First-principles data

| compound | space group | case | method | remark | result |
|---|---|---|---|---|---|
| Al5N2P2Sb | #160 | - | N12 | doubtful | N(E) within ~0.2 eV of E_F 0.252 states/eV per atom |
| CoCu5 | #65 | - | EAM (force field) | without LO-TO splitting | top zone-centre optical mode 285 cm⁻¹ |
| TiIrRhPb | #119 | - | r²SCAN | - | average volume per atom 16.3 Å3/atom |
| Sb4Te4SeS | #10 | - | MACE-MPA-0+D3(BJ) (machine-learned potential) | - | minimum optical phonon frequency ω_min at the Γ point (imaginary modes negative) 49.68 cm⁻¹ |
| TiW2 | #139 | - | AM05 | - | average volume per atom 15.4 Å3/atom |
| TiZrV2Si2 | #107 | - | r²SCAN | - | minimum optical phonon frequency ω_min at the Γ point (imaginary modes negative) 162.7 cm⁻¹ |
| NiAgTe | P4/nmm | - | r²SCAN | - | c-axis resistivity–mean free path product 18.00 10⁻¹⁶ Ω m² |
| CoPtCu10 | #12 | at 1.5 GPa | DFT-LDA | - | magnetic moment 0.09 Bohr magnetons per atom |